Computed values

compound; space group; method; n(589 nm) at 11° from the a axis; n (λ = 589 nm, E at 50° to c); refractive index along the b axis at 589 nm
WK₃F₇; #8; r2SCAN+U shifted to the HSE06 gap; 1.48; 1.50; 1.50